With DFT-r2SCAN, we obtain for MnFeIr₄Ga₂ (P4/mmm) (remark: metallic, and in good metals electrons carry most of the heat) a K/μ of 2.32, a compressional wave velocity of 5.04 km s⁻¹, a speed of sound (transverse waves) of 2.64 km s⁻¹, a mean sound velocity v_m of 2.95 km s⁻¹, a θ_Debye of 366 K and an amorphous limit of the lattice thermal conductivity of 1.0 W/(m·K). With DFT-r2SCAN, we obtain for BaSr₄Al₅Sn (P6̄m2) (remark: metallic, and in good metals electrons carry most of the heat) a K/μ of 1.78, a compressional wave velocity of 4.14 km s⁻¹, a speed of sound (transverse waves) of 2.35 km s⁻¹, a mean sound velocity v_m of 2.61 km s⁻¹, a θ_Debye of 251 K and an amorphous limit of the lattice thermal conductivity of 0.51 W/(m·K). With DFT-r2SCAN, we obtain for YFe₈Al₄ (I4/mmm) (remark: metallic, and in good metals electrons carry most of the heat) a K/μ of 1.87, a compressional wave velocity of 5.93 km s⁻¹, a speed of sound (transverse waves) of 3.32 km s⁻¹, a mean sound velocity v_m of 3.69 km s⁻¹, a θ_Debye of 456 K and an amorphous limit of the lattice thermal conductivity of 1.2 W/(m·K). With DFT-r2SCAN, we obtain for KCu₂H₃P₂O₈F₂ (C2/m) a K/μ of 1.85, a compressional wave velocity of 4.95 km s⁻¹, a speed of sound (transverse waves) of 2.77 km s⁻¹, a mean sound velocity v_m of 3.09 km s⁻¹, a θ_Debye of 413 K and an amorphous limit of the lattice thermal conductivity of 1.2 W/(m·K). Calculations on boron subarsenide (R3̄m) with DFT-r2SCAN yield a K/μ of 1.04, a compressional wave velocity of 11.0 km s⁻¹, a speed of sound (transverse waves) of 7.15 km s⁻¹, a mean sound velocity v_m of 7.84 km s⁻¹, a θ_Debye of 1113 K and an amorphous limit of the lattice thermal conductivity of 3.2 W/(m·K). As measured, it has a Debye temperature of 940 K (boron carbide type, rhombohedral, from elastic constants, from sound velocities). Calculations on Nb₂CrMn₅B₂ (P4/mbm) with DFT-r2SCAN (remark: metallic, and in good metals electrons carry most of the heat) yield a K/μ of 1.14, a compressional wave velocity of 6.18 km s⁻¹, a speed of sound (transverse waves) of 3.94 km s⁻¹, a mean sound velocity v_m of 4.33 km s⁻¹, a θ_Debye of 566 K and an amorphous limit of the lattice thermal conductivity of 1.5 W/(m·K). Calculations on NbMoGa (I4mm) with DFT-r2SCAN (remark: metallic, and in good metals electrons carry most of the heat) yield a K/μ of 2.05, a compressional wave velocity of 6.00 km s⁻¹, a speed of sound (transverse waves) of 3.26 km s⁻¹, a mean sound velocity v_m of 3.64 km s⁻¹, a θ_Debye of 428 K and an amorphous limit of the lattice thermal conductivity of 1.1 W/(m·K). With DFT-r2SCAN, we obtain for ordered Ta₀.₅Nb₀.₅Au₂ (Cmmm) (remark: metallic, and in good metals electrons carry most of the heat) a K/μ of 3.40, a compressional wave velocity of 3.81 km s⁻¹, a speed of sound (transverse waves) of 1.75 km s⁻¹, a mean sound velocity v_m of 1.98 km s⁻¹, a θ_Debye of 227 K and an amorphous limit of the lattice thermal conductivity of 0.61 W/(m·K).